We ran r2SCAN+rVV10 on Cu3In2GaSe6 in C2 and found that its modulus of rigidity is 25 GPa and its Young modulus is 68 GPa. When SnGe17As2 in R3m is calculated with r2SCAN+rVV10, the net spin moment is 0.00 μB per atom. When Ge20Si3 in Pm-3n is calculated with HSE06, the theoretical direct gap Eg^dir is 1.99 eV, the theoretical SOC-corrected band gap is 1.77 eV, the crystallographic density Dx is 4.37 g/cm^3 and the energy relative to competing phases is 52 meV atom⁻¹. When CsRu2O6 in Fd-3m is calculated with r2SCAN, the bulk modulus B is 131 GPa. When Mg4CdTe5 in I-4m2 is calculated with HSE06+D3, the enthalpy of formation is -0.87 eV atom⁻¹. When MgBe31C16 in I-43m is calculated with r2SCAN+rVV10, the crystallographic density Dx is 2.47 g/cm^3, the energy relative to competing phases is 46 meV atom⁻¹ and the E_coh per atom is 5.35 eV atom⁻¹. When AgAl15O24 in R3 is calculated with r2SCAN, the bulk modulus B is 247 GPa. When CoOs3As8 in C2/m is calculated with r2SCAN (remark: the magnetic order is undecided), the maximum atomic magnetic moment μ_max is 0.92 Bohr magnetons, the μ_0M_s is 0.06 T, the magnitude of the spin polarization at the Fermi level is 100 % and the ferromagnetic stabilization energy relative to the lowest competing magnetic order is 4 meV per magnetic atom. We ran HSEsol on Mg2CdTe3 in Cc and found that its V/N is 33.4 Å3/atom. When Lu2Mg3O6 in C2/m is calculated with PBE0, the V/N is 11.9 Å3/atom. We ran r2SCAN on Hg3Zn3Se4S2 in P-4m2 and found that its r2SCAN-calculated ε_inf is 9.87. When Sc2C3 in I4/mmm is calculated with r2SCAN, the V/N is 11.5 Å3/atom.